First-principles data

rev-vdW-DF2 predicts that Ti(NH3)F* → Ti(NH3)* + F* on N/Ti-terminated TiN(100) (remark: this method puts whole depositions too far uphill) has a reaction energy for separately adsorbed reactants and products of 1.16 eV.
optB88-vdW//rev-vdW-DF2 gives the elementary step Al(CH3CH(CH2)CH3)F2* → F* + Al(CH3CH(CH2)CH3)F* on the Al termination of RuAl(100) (remark: this method puts whole depositions too far uphill) a reaction energy for separately adsorbed reactants and products of 0.82 eV.
scalar-relativistic r2SCAN gives the N + Kr system (two neutral atoms in free space) (zero of energy at infinitely separated atoms, lowest electronic state obtained) (remark: not checked against measurements) an energy relative to the separated atoms at R = 0.125 Å of 11778.3 eV, an energy relative to the separated atoms at R = 0.15 Å of 8482.2 eV, an energy relative to the separated atoms at R = 0.2 Å of 4895.9 eV, an energy relative to the separated atoms at R = 0.25 Å of 3157.7 eV, an energy relative to the separated atoms at R = 0.3 Å of 2131.1 eV and an energy relative to the separated atoms at R = 0.35 Å of 1460.7 eV.
GGA-PBEsol gives CaTiO3 (perovskite, 8 f.u. cell, 3 Y in place of Ca, 3 Al in place of Ti) (single SQS, zero stress, space group P1, pseudocubic axes with a ≤ b ≤ c) (remark: the same calculation in PBEsol on the r2SCAN+rVV10 structure missed its lab check) an electronic dielectric constant along a of 5.31, a high-frequency relative permittivity ε∞ in the b direction of 5.37 and a cc component of the high-frequency dielectric tensor ε∞ of 5.25.
PBEsol ΔSCF on r2SCAN geometries predicts that a vacancy–S defect pair (V_{O}–S_{O}) in β-Ga2O3 in C2/m (charge 0, on the O site with 3 Ga at 1.84 to 1.94 Å, atom: O with 3 Ga at 1.84 to 1.96 Å, 2.8 Å from the defect) (remark: such values missed their lab check) has an O 1s binding energy shift with respect to the corresponding site in the pristine bulk of 0.16 eV and an O 1s binding energy minus its site-averaged value in the defect-free lattice of -0.06 eV.
CCSD(T)//ωB97X-D3(BJ) gives F atom elimination from SiHFCl2 upon gas-phase electron capture to leave the SiHCl2⁻ anion (remark: not checked against measurements) a 0 K thermochemical threshold energy of 4.35 eV.
GGA-PBEsol predicts that the band of the rock of SiH2 bonded to C and Si (mixed with the motion of the slab's own bonds; one mode per cell) at the reacting site after the step SiH3CH3(g) → SiH2CH3* + H* (at the two atoms of one dimer (bare Si and bare Si)) on clean Si(001)-2×1 (2.4 nm² cell) (remark: not checked against measurements; the product may have lower forms; rough, from few k-points) has an in-plane IR intensity per cell (x + y) of 5.5 km/mol.
r2SCAN meta-GGA gives an In atom (bonded to 6 O; 3.52 Å from the defect) at an O vacancy holding one H (charge -1; as H on metal; the missing O was bonded to 1 In, 2 Ga and 1 Zn; nearest metals Ga at 1.8 Å, In at 2.0 Å, In at 2.2 Å, Zn at 2.5 Å and In at 3.2 Å) in amorphous indium gallium zinc oxide with an atomic ratio of In:Ga:Zn = 1:2:1 (remark: such values missed their lab check, which had only other elements; a learned potential made the glass; the structure isn't a minimum in HSE06; metals trap two of the electrons, and in HSE06 such forms are almost never as stable as charge +1) a ¹¹⁵In nuclear quadrupole coupling constant (C_Q) of -410 MHz and an EFG tensor asymmetry of 0.59.